## α-cristobalite SiO2(101) slab terminated by 4.9 single Si–OH groups per nm² of surface, etch step (*O)3Si(CF3) + HCl(g) → (*O)3SiCl + CHF3(g) (HCl replacing CF3), in-plane cell area of 1.63 nm²
HSE06-D3(BJ)//r²SCAN+rVV10 with a ωB97M-V cluster correction results
remark: not checked against measurements
pre-reaction adsorption energy (negative = favorable): -0.29 eV
reaction energy from separated reactants to separated products: -1.33 eV
energy change on forming the adsorbed products from the separated reactants: -1.65 eV
desorption energy of the gas-phase product: 0.32 eV

## silicon, interstitial cadmium atom, total magnetization (μB): 1 for q = +1, 0 for q = 0, metastable minimum for q = +1
HISS results
remark: one charge is never the lowest (negative U); such values missed their lab check
vertical photoluminescence energy for electron capture at charge +1: 0.51 eV
vertical photoionization energy for electron emission from charge state 0: 1.40 eV
vertical valence-band-to-defect transition energy, initial charge +1: 0.91 eV

## amorphous InGaZnO4 generated with a cooling rate of 3 K/ps, O atom (neighbours Ga at 1.86 Å (which has 4 O), Zn at 2.02 Å (4 O), Zn at 2.08 Å (4 O), Zn at 2.17 Å (4 O); 2.56 Å from the defect) at an O vacancy (charge +2; the missing O was bonded to 1 In and 2 Ga; nearest metals Ga at 2.4 Å, Zn at 2.7 Å, Ga at 2.7 Å, In at 2.8 Å and Zn at 2.8 Å)
LAK ΔSCF on r²SCAN geometries results
remark: not checked against measurements; a learned potential made the glass; without the cell's charged background, about 0.2 eV higher per unit of positive charge
O 1s XPS binding energy shift vs. the mean over O atoms in the defect-free film: 0.53 eV

## single gas-phase pair of neutral Li and Co atoms, zero of energy at infinitely separated atoms, lowest electronic state obtained
scalar-relativistic Hartree-Fock results
remark: not checked against measurements
interatomic potential at 1.3 Å: 6.741 eV
interatomic potential at 1.4 Å: 5.437 eV
interatomic potential at 1.5 Å: 4.495 eV
interatomic potential at 1.6 Å: 3.668 eV
interatomic potential at 1.8 Å: 2.321 eV
interatomic potential at 2 Å: 1.515 eV